Relaxed structures from a DFT study of these cases, among others:
- a bilayer of GaSe-type GaInTe2 (Te-Ga-In-Te from the bottom) in AbbA BaaB stacking; sites lettered from the bottom, anions in capitals
- a bilayer of GaSe-type GaInTe2 (Te-Ga-In-Te from the bottom) in AbbA CbbC stacking; sites lettered from the bottom, anions in capitals
- a bilayer of GaSe-type GaInTe2 (Te-Ga-In-Te from the bottom) midway between AbbA BaaB and AbbA CbbC stacking; sites lettered from the bottom, anions in capitals
- a bilayer of GaSe-type GaInTe2 (Te-Ga-In-Te from the bottom) in AbbA AccA stacking; sites lettered from the bottom, anions in capitals
- a bilayer of GaSe-type GaInTe2 (Te-Ga-In-Te from the bottom) sliding from AbbA BaaB to AbbA CbbC stacking; sites lettered from the bottom, anions in capitals
- a bilayer of GaSe-type GaInTe2 (Te-Ga-In-Te from the bottom) with its upper layer shifted 1/6 of the cell's long diagonal from AbbA AccA stacking; sites lettered from the bottom, anions in capitals
- a bilayer of GaSe-type GaInTe2 (Te-Ga-In-Te from the bottom) with its upper layer shifted 5/12 of the cell's long diagonal from AbbA AccA stacking; sites lettered from the bottom, anions in capitals
- a bilayer of GaSe-type GaInTe2 (Te-Ga-In-Te from the bottom) with its upper layer shifted 7/12 of the cell's long diagonal from AbbA AccA stacking; sites lettered from the bottom, anions in capitals

They can include metastable forms, forms that only their symmetry keeps from distorting, and reference structures, such as a clean host or a free molecule. Many lattices were held, and may come from another functional.

A free-standing sheet (2 Ga, 2 In and 4 Te atoms), relaxed in r2SCAN+rVV10:
8
Lattice="3.6169 -2.0882 0 3.6169 2.0882 0 0 0 28" pbc="T T F"
Te 0 0 6.575
Ga 2.411 0 7.8
In 2.411 0 10.408
Te 0 0 11.863
Te 0 0 16.139
Ga 4.823 0 17.364
In 4.823 0 19.972
Te 0 0 21.424

A free-standing sheet (2 Ga, 2 In and 4 Te atoms), relaxed in r2SCAN+rVV10 with the layers' lateral shift held:
8
Lattice="3.6169 -2.0882 0 3.6169 2.0882 0 0 0 28" pbc="T T F"
Te 0.02 0 6.748
Ga 2.432 0 7.972
In 2.394 0 10.581
Te 7.211 0 12.035
Te 1.229 0 15.966
Ga 6.046 0 17.192
In 6.008 0 19.8
Te 1.185 0 21.252

A free-standing sheet (2 Ga, 2 In and 4 Te atoms), relaxed in r2SCAN+rVV10:
8
Lattice="3.6169 -2.0882 0 3.6169 2.0882 0 0 0 28" pbc="T T F"
Te 0 0 6.966
Ga 2.411 0 8.19
In 2.411 0 10.798
Te 0 0 12.253
Te 2.411 0 15.748
Ga 0 0 16.974
In 0 0 19.582
Te 2.411 0 21.034

A free-standing sheet (2 Ga, 2 In and 4 Te atoms), relaxed in r2SCAN+rVV10 with the layers' lateral shift held:
8
Lattice="3.6169 -2.0882 0 3.6169 2.0882 0 0 0 28" pbc="T T F"
Te 7.223 0 6.933
Ga 2.399 0 8.157
In 2.423 0 10.765
Te 0.012 0 12.219
Te 3.003 0 15.782
Ga 0.591 0 17.007
In 0.615 0 19.616
Te 3.025 0 21.068

A free-standing sheet (2 Ga, 2 In and 4 Te atoms), relaxed in r2SCAN+rVV10 with the layers' lateral shift held:
8
Lattice="3.6169 -2.0882 0 3.6169 2.0882 0 0 0 28" pbc="T T F"
Te 7.23 0 6.904
Ga 2.407 0 8.128
In 2.417 0 10.736
Te 0.003 0 12.19
Te 3.614 0 15.811
Ga 1.199 0 17.036
In 1.211 0 19.645
Te 3.621 0 21.097

A free-standing sheet (2 Ga, 2 In and 4 Te atoms), relaxed in r2SCAN+rVV10 with the layers' lateral shift held:
8
Lattice="3.6169 -2.0882 0 3.6169 2.0882 0 0 0 28" pbc="T T F"
Te 0.008 0 6.95
Ga 2.42 0 8.173
In 2.406 0 10.782
Te 7.223 0 12.235
Te 4.23 0 15.766
Ga 1.813 0 16.991
In 1.801 0 19.599
Te 4.212 0 21.051

A free-standing sheet (2 Ga, 2 In and 4 Te atoms), relaxed in r2SCAN+rVV10:
8
Lattice="3.6169 -2.0882 0 3.6169 2.0882 0 0 0 28" pbc="T T F"
Te 0 0 7
Ga 2.411 0 8.224
In 2.411 0 10.832
Te 0 0 12.285
Te 4.823 0 15.716
Ga 2.411 0 16.94
In 2.411 0 19.549
Te 4.823 0 21.001

A free-standing sheet (2 Ga, 2 In and 4 Te atoms), relaxed in r2SCAN+rVV10 with the layers' lateral shift held:
8
Lattice="3.6169 -2.0882 0 3.6169 2.0882 0 0 0 28" pbc="T T F"
Te 7.215 0 6.746
Ga 2.393 0 7.97
In 2.426 0 10.579
Te 0.022 0 12.033
Te 6.007 0 15.968
Ga 3.602 0 17.194
In 3.635 0 19.802
Te 6.047 0 21.254

A free-standing sheet (2 Ga, 2 In and 4 Te atoms), relaxed in rev-vdW-DF2:
8
Lattice="3.6413 -2.1023 0 3.6413 2.1023 0 0 0 28" pbc="T T F"
Te 0 0 6.573
Ga 2.428 0 7.817
In 2.428 0 10.446
Te 0 0 11.92
Te 0 0 16.082
Ga 4.855 0 17.33
In 4.855 0 19.959
Te 0 0 21.427

A free-standing sheet (2 Ga, 2 In and 4 Te atoms), relaxed in rev-vdW-DF2 with the layers' lateral shift held:
8
Lattice="3.6413 -2.1023 0 3.6413 2.1023 0 0 0 28" pbc="T T F"
Te 0.022 0 6.745
Ga 2.45 0 7.989
In 2.408 0 10.618
Te 7.257 0 12.091
Te 1.24 0 15.91
Ga 6.088 0 17.158
In 6.046 0 19.788
Te 1.191 0 21.256

A free-standing sheet (2 Ga, 2 In and 4 Te atoms), relaxed in rev-vdW-DF2:
8
Lattice="3.6413 -2.1023 0 3.6413 2.1023 0 0 0 28" pbc="T T F"
Te 0 0 6.971
Ga 2.428 0 8.214
In 2.428 0 10.845
Te 0 0 12.318
Te 2.428 0 15.683
Ga 0 0 16.932
In 0 0 19.562
Te 2.428 0 21.03

A free-standing sheet (2 Ga, 2 In and 4 Te atoms), relaxed in rev-vdW-DF2 with the layers' lateral shift held:
8
Lattice="3.6413 -2.1023 0 3.6413 2.1023 0 0 0 28" pbc="T T F"
Te 7.27 0 6.937
Ga 2.415 0 8.18
In 2.44 0 10.81
Te 0.012 0 12.283
Te 3.021 0 15.717
Ga 0.594 0 16.966
In 0.62 0 19.596
Te 3.047 0 21.064

A free-standing sheet (2 Ga, 2 In and 4 Te atoms), relaxed in rev-vdW-DF2 with the layers' lateral shift held:
8
Lattice="3.6413 -2.1023 0 3.6413 2.1023 0 0 0 28" pbc="T T F"
Te 7.28 0 6.92
Ga 2.425 0 8.163
In 2.432 0 10.793
Te 0.001 0 12.266
Te 3.64 0 15.736
Ga 1.209 0 16.983
In 1.217 0 19.613
Te 3.644 0 21.081

A free-standing sheet (2 Ga, 2 In and 4 Te atoms), relaxed in rev-vdW-DF2 with the layers' lateral shift held:
8
Lattice="3.6413 -2.1023 0 3.6413 2.1023 0 0 0 28" pbc="T T F"
Te 0.01 0 6.975
Ga 2.438 0 8.217
In 2.421 0 10.848
Te 7.269 0 12.319
Te 4.262 0 15.682
Ga 1.827 0 16.929
In 1.811 0 19.559
Te 4.238 0 21.027

A free-standing sheet (2 Ga, 2 In and 4 Te atoms), relaxed in rev-vdW-DF2:
8
Lattice="3.6413 -2.1023 0 3.6413 2.1023 0 0 0 28" pbc="T T F"
Te 0 0 7.037
Ga 2.428 0 8.279
In 2.428 0 10.91
Te 0 0 12.38
Te 4.855 0 15.62
Ga 2.428 0 16.866
In 2.428 0 19.497
Te 4.855 0 20.965

A free-standing sheet (2 Ga, 2 In and 4 Te atoms), relaxed in rev-vdW-DF2 with the layers' lateral shift held:
8
Lattice="3.6413 -2.1023 0 3.6413 2.1023 0 0 0 28" pbc="T T F"
Te 7.263 0 6.747
Ga 2.407 0 7.991
In 2.444 0 10.621
Te 0.024 0 12.093
Te 6.045 0 15.908
Ga 3.625 0 17.155
In 3.661 0 19.785
Te 6.089 0 21.253

A free-standing sheet (2 Ga, 2 In and 4 Te atoms), relaxed in optB86b-vdW:
8
Lattice="3.6303 -2.0959 0 3.6303 2.0959 0 0 0 28" pbc="T T F"
Te 0 0 6.575
Ga 2.42 0 7.821
In 2.42 0 10.445
Te 0 0 11.923
Te 0 0 16.079
Ga 4.84 0 17.329
In 4.84 0 19.952
Te 0 0 21.425

A free-standing sheet (2 Ga, 2 In and 4 Te atoms), relaxed in optB86b-vdW with the layers' lateral shift held:
8
Lattice="3.6303 -2.0959 0 3.6303 2.0959 0 0 0 28" pbc="T T F"
Te 0.024 0 6.751
Ga 2.445 0 7.997
In 2.399 0 10.621
Te 7.233 0 12.098
Te 1.238 0 15.903
Ga 6.071 0 17.153
In 6.026 0 19.777
Te 1.186 0 21.249

A free-standing sheet (2 Ga, 2 In and 4 Te atoms), relaxed in optB86b-vdW:
8
Lattice="3.6303 -2.0959 0 3.6303 2.0959 0 0 0 28" pbc="T T F"
Te 0 0 6.974
Ga 2.42 0 8.22
In 2.42 0 10.844
Te 0 0 12.321
Te 2.42 0 15.679
Ga 0 0 16.93
In 0 0 19.554
Te 2.42 0 21.027

A free-standing sheet (2 Ga, 2 In and 4 Te atoms), relaxed in optB86b-vdW with the layers' lateral shift held:
8
Lattice="3.6303 -2.0959 0 3.6303 2.0959 0 0 0 28" pbc="T T F"
Te 7.248 0 6.939
Ga 2.407 0 8.185
In 2.433 0 10.809
Te 0.013 0 12.286
Te 3.012 0 15.714
Ga 0.592 0 16.965
In 0.618 0 19.59
Te 3.038 0 21.062

A free-standing sheet (2 Ga, 2 In and 4 Te atoms), relaxed in optB86b-vdW with the layers' lateral shift held:
8
Lattice="3.6303 -2.0959 0 3.6303 2.0959 0 0 0 28" pbc="T T F"
Te 7.258 0 6.92
Ga 2.417 0 8.165
In 2.425 0 10.789
Te 0.001 0 12.266
Te 3.629 0 15.735
Ga 1.205 0 16.985
In 1.213 0 19.609
Te 3.633 0 21.081

A free-standing sheet (2 Ga, 2 In and 4 Te atoms), relaxed in optB86b-vdW with the layers' lateral shift held:
8
Lattice="3.6303 -2.0959 0 3.6303 2.0959 0 0 0 28" pbc="T T F"
Te 0.01 0 6.975
Ga 2.43 0 8.22
In 2.414 0 10.844
Te 7.247 0 12.32
Te 4.248 0 15.681
Ga 1.822 0 16.93
In 1.805 0 19.554
Te 4.225 0 21.026

A free-standing sheet (2 Ga, 2 In and 4 Te atoms), relaxed in optB86b-vdW:
8
Lattice="3.6303 -2.0959 0 3.6303 2.0959 0 0 0 28" pbc="T T F"
Te 0 0 7.037
Ga 2.42 0 8.282
In 2.42 0 10.906
Te 0 0 12.381
Te 4.84 0 15.62
Ga 2.42 0 16.868
In 2.42 0 19.492
Te 4.84 0 20.964

A free-standing sheet (2 Ga, 2 In and 4 Te atoms), relaxed in optB86b-vdW with the layers' lateral shift held:
8
Lattice="3.6303 -2.0959 0 3.6303 2.0959 0 0 0 28" pbc="T T F"
Te 7.239 0 6.753
Ga 2.398 0 7.999
In 2.438 0 10.623
Te 0.026 0 12.1
Te 6.025 0 15.902
Ga 3.613 0 17.151
In 3.652 0 19.775
Te 6.072 0 21.247

A free-standing sheet (2 Ga, 2 In and 4 Te atoms), relaxed in LDA:
8
Lattice="3.5664 -2.0591 0 3.5664 2.0591 0 0 0 28" pbc="T T F"
Te 0 0 6.709
Ga 2.378 0 7.93
In 2.378 0 10.501
Te 0 0 11.954
Te 0 0 16.048
Ga 4.755 0 17.273
In 4.755 0 19.844
Te 0 0 21.291

A free-standing sheet (2 Ga, 2 In and 4 Te atoms), relaxed in LDA with the layers' lateral shift held:
8
Lattice="3.5664 -2.0591 0 3.5664 2.0591 0 0 0 28" pbc="T T F"
Te 0.016 0 6.876
Ga 2.393 0 8.097
In 2.364 0 10.668
Te 7.114 0 12.122
Te 1.208 0 15.879
Ga 5.958 0 17.105
In 5.928 0 19.677
Te 1.172 0 21.124

A free-standing sheet (2 Ga, 2 In and 4 Te atoms), relaxed in LDA:
8
Lattice="3.5664 -2.0591 0 3.5664 2.0591 0 0 0 28" pbc="T T F"
Te 0 0 7.137
Ga 2.378 0 8.358
In 2.378 0 10.93
Te 0 0 12.386
Te 2.378 0 15.614
Ga 0 0 16.843
In 0 0 19.416
Te 2.378 0 20.863

A free-standing sheet (2 Ga, 2 In and 4 Te atoms), relaxed in LDA with the layers' lateral shift held:
8
Lattice="3.5664 -2.0591 0 3.5664 2.0591 0 0 0 28" pbc="T T F"
Te 7.122 0 7.097
Ga 2.366 0 8.318
In 2.389 0 10.89
Te 0.011 0 12.345
Te 2.96 0 15.656
Ga 0.583 0 16.884
In 0.606 0 19.456
Te 2.984 0 20.904

A free-standing sheet (2 Ga, 2 In and 4 Te atoms), relaxed in LDA with the layers' lateral shift held:
8
Lattice="3.5664 -2.0591 0 3.5664 2.0591 0 0 0 28" pbc="T T F"
Te 7.129 0 7.076
Ga 2.373 0 8.297
In 2.384 0 10.869
Te 0.002 0 12.323
Te 3.564 0 15.678
Ga 1.183 0 16.905
In 1.193 0 19.477
Te 3.571 0 20.924

A free-standing sheet (2 Ga, 2 In and 4 Te atoms), relaxed in LDA with the layers' lateral shift held:
8
Lattice="3.5664 -2.0591 0 3.5664 2.0591 0 0 0 28" pbc="T T F"
Te 0.008 0 7.138
Ga 2.385 0 8.358
In 2.373 0 10.93
Te 7.121 0 12.384
Te 4.172 0 15.617
Ga 1.787 0 16.843
In 1.776 0 19.416
Te 4.153 0 20.863

A free-standing sheet (2 Ga, 2 In and 4 Te atoms), relaxed in LDA:
8
Lattice="3.5664 -2.0591 0 3.5664 2.0591 0 0 0 28" pbc="T T F"
Te 0 0 7.211
Ga 2.378 0 8.431
In 2.378 0 11.004
Te 0 0 12.457
Te 4.755 0 15.544
Ga 2.378 0 16.769
In 2.378 0 19.342
Te 4.755 0 20.79

A free-standing sheet (2 Ga, 2 In and 4 Te atoms), relaxed in LDA with the layers' lateral shift held:
8
Lattice="3.5664 -2.0591 0 3.5664 2.0591 0 0 0 28" pbc="T T F"
Te 7.121 0 6.873
Ga 2.366 0 8.094
In 2.387 0 10.666
Te 0.015 0 12.119
Te 5.929 0 15.882
Ga 3.557 0 17.108
In 3.579 0 19.68
Te 5.957 0 21.127

A free-standing sheet (2 Ga, 2 In and 4 Te atoms), relaxed in r2SCAN+rVV10 with the layers' lateral shift held:
8
Lattice="3.6169 -2.0882 0 3.6169 2.0882 0 0 0 28" pbc="T T F"
Te 3.614 2.067 6.843
Ga 2.408 -0.022 8.067
In 2.415 0.018 10.675
Te 3.619 -2.063 12.129
Te 3.614 0.501 15.872
Ga 1.201 0.508 17.097
In 1.209 0.539 19.705
Te 3.62 0.54 21.157
